DFT results

* Ti5Ga2C3 in R-3m, (01-12) surface, ending in Ga over Ti, Ti, C and TiC: r²SCAN work function Φ 3.9 eV
* ordered Sn0.75Ge0.25O2 in Immm, aluminum substituting for tin (Al_Sn), crystallographic site 4f, (x, y, z) = (0.25, 0.5, 0): r2SCAN with HSE06 band edges acceptor ionization energy (0/−1) 1.01 eV, E_CBM - E(0/−1) 1.86 eV
* ordered Hf0.5Zr0.5O2 in Pc, magnesium–vacancy defect pair (Mg_Hf–V_O), ordered arrangement of the alloy atoms: r²SCAN metastable E(+1/0) - E_VBM 0.04 eV, metastable E(−3/−4) - E_VBM 4.60 eV
* O8P2SrZr(001) surface in P-1, terminated by 2 O over P, from the bulk band edges: r²SCAN electron affinity χ 3.5 eV
* gallium arsenide (GaAs), phosphorus substituting for gallium (P_Ga): DD-RSH-CAM E(+2/+1) - E_VBM 0.70 eV, E_CBM - E(+2/+1) 0.83 eV, E(+1/0) - E_VBM 1.00 eV, donor ionization energy (+1/0) 0.53 eV
* Ga2O3 in C2/m, Pd migration by the interstitial mechanism, β-phase, charge +2: r²SCAN migration energy along [0 1 0] 1.15 eV, upper bound to the energy barrier for 2D migration in the (1 0 0) plane 1.99 eV, upper limit of the migration energy for three-dimensional diffusion 2.01 eV
* TiGeTe6 in C2/m, I on Te's site, site 4i at 0.35 0 0.98: HSE06 E(+1/0) - E_VBM 0.56 eV, donor ionization energy (+1/0) 0.00 eV
* AgMg2InSe4 in Cm, Ag vacancy: r2SCAN+rVV10 with HSE06 band edges acceptor ionization energy (0/−1) 0.12 eV, E_CBM - E(0/−1) 1.04 eV